compound & space group & functional & remark & excess enthalpy over a mechanical mixture of I4/mmm CeFe2P2 and I4/mmm CeCo2P2 [meV/atom] \\
\hline
CoFeCeP2 & I-4m2 & MACE-MPA-0 (machine-learned potential) & doubtful: the cell and its end members may not have kept one structure & 0.647 \\
CoFe3Ce2P4 & C222 & MACE-MPA-0 (machine-learned potential) & doubtful: the cell and its end members may not have kept one structure & 0.190 \\